{"formula": "bixbyite diindium trioxide", "case": "Ni-for-In substitution (Ni(In)), 6-fold O-coordinated In site, mean distance 2.18 Å, total magnetic moment 0 μB for q = +1 and 1 μB for q = 0", "xc": "HISS", "remark": "a lower electronic state was found; from an extrapolated curve; such barriers missed their lab check, and real ones can be far lower", "classical capture barrier from the configuration-coordinate curves (electron capture at charge +1) [eV]": 0.41}
{"formula": "anatase TiO2 with 1 Sn for Ti in 8 formula units", "case": "stress-free", "xc": "HSE06 on r2SCAN+rVV10 geometries", "remark": "the same calculation in r2SCAN+rVV10 missed its lab check; these methods wrongly put other TiO2 phases below rutile", "energy relative to the rutile phase [meV per formula unit]": -59.7}
{"formula": "Ru(CH2CHCHCH2) adsorbed on Ru(0001) precovered with 11.8 O per nm²", "case": "1.02 nm² cell", "xc": "rev-vdW-DF2", "net Bader charge on the adsorbate [e]": 0.68, "work function change on adsorption [eV]": -1.36, "highest harmonic wavenumber of the adsorbate [cm-1]": 3117}
{"formula": "TiN(111), with a full layer of O in the places of the next N, and H on one O in three, carrying the product of O-H* + MoO2Cl2 → O-MoO2Cl* + HCl", "case": "reaction MoO2Cl* + H2 → MoHOCl(OH)*, 0.93 nm² cell", "xc": "rev-vdW-DF2//r2SCAN+rVV10", "remark": "not checked against measurements; a structure isn't fully relaxed; the reference surface relaxed to a lower form; the surface rearranged as it relaxed", "transition-state energy (relative to the separated reactants) [eV]": 1.26, "reaction energy (from the separated reactants to the adsorbed products) [eV]": 0.24}
{"formula": "bare Mo(110) versus amorphous SiO2 with 4.1 OH per nm²", "case": "initial uptake of tetrakis(ethylmethylamido)hafnium with no inhibitor, precursor at 10 Pa", "xc": "transition-state theory on r2SCAN+rVV10 (no better than guessing on published processes)", "remark": "this method missed its lab check on sticking probabilities; first steps on ideal surfaces, not a film's selectivity; one patch of a glass that a learned potential made; the slab has a lower form; this approach missed its lab check on selectivity; uptake on Mo(110) may be too high; uptake on SiO2 may be too high", "log10 of the uptake rate on Mo(110) over that on SiO2 (150 °C)": 0.0, "log10 of the uptake rate on Mo(110) over that on SiO2 (250 °C)": 0.0, "log10 of the uptake rate on Mo(110) over that on SiO2 (350 °C)": 0.0}
{"formula": "COOH(a) → COH(a) + O(a) on the Rh(211) facet", "xc": "optB88-vdW//rev-vdW-DF2", "remark": "not checked against measurements", "reaction energy (each species adsorbed separately) [eV]": 0.09}
{"formula": "bare Mo(110) surface", "case": "reaction Ru(EtCp)2 → Ru(EtCp)* + EtCp* (Ru(EtCp)2 = bis(ethylcyclopentadienyl)ruthenium) at a full inhibitor layer of butanal (bound by butanal → C4H7O* + ½ H2; 5.9 per nm²), less one molecule per cell,, 1.54 nm² surface unit cell, gas-phase pressure of 10 Pa", "xc": "transition-state theory on r2SCAN+rVV10", "remark": "not checked against measurements; from a constrained structure, not a true saddle; the inhibitors move aside, over an unknown barrier; with estimated vibrations", "log10 of the prefactor of the reaction from the adsorbed state in s⁻¹ (250 °C)": 12.9, "log10 of the rate constant of the reaction from the adsorbed state in s⁻¹ (250 °C)": -52.4}
{"formula": "cluster of 4 Co atoms on Ir(111)", "case": "energetically preferred 3D or upright adsorption geometry", "xc": "r2SCAN+rVV10", "shortest Co-Co distance within the cluster [Å]": 2.29, "shortest distance to a surface Ir atom [Å]": 2.46, "net Bader charge on the cluster [e]": 1.07, "net Hirshfeld spin moment on the cluster [μB]": 8.7, "adhesion energy against the free cluster frozen in this shape (positive if bound) [eV]": 9.32}